Calculated properties

Compound & Space group & Theory & Density ρ [g/cm³] & Mean nearest-neighbour distance [angstrom] & Lattice constant a [angstrom] & Cell parameter along the b axis [angstrom] & Unit-cell edge length c [angstrom] & Lu-site bond length averaged over the 26 nearest neighbours [angstrom] \\
\hline
LuMn2B6 & Immm & r²SCAN & 7.262 & 1.904 & 3.073 & 6.338 & 8.211 & 2.980 \\